Simulation summary

Li<sub>2</sub>TaSbO<sub>6</sub> (R3), +3% [0001]/[11-20] shear strain by HSE06@PBE => computed band gap 4.86 eV
SrPbZr<sub>2</sub>O<sub>6</sub> (I-42m) by DFT-PBEsol => lowest optical phonon at the zone centre (negative if imaginary) -92.12 cm⁻¹